Crystal & Space group & System & Functional & Remark & ¹⁷O quadrupole coupling constant [MHz] & Spin density integrated over the atom's Voronoi cell [electrons] \\
\hline
sapphire (Al2O3) & - & nickel dopant on an aluminum site (Ni_Al), charge 0, spin 1/2, about C1 symmetry, nucleus: O with 3 Al at 1.85 to 1.96 Å and 1 Ni at 1.98 Å, 1.98 Å from the atom with the most spin & r2SCAN on HSE06 geometries & - & 2.53 & 0.046 \\
monoclinic HfO2 & P21/c & Te on O's site, charge +1, spin 1/2, on the O site with 3 Hf at a mean 2.08 Å, about C1 symmetry, nucleus: O with 3 Hf at 2.09 to 2.34 Å, 2.43 Å from the atom with the most spin & r2SCAN on HSE06 geometries & this charge is never the stable one & 1.65 & 0.139 \\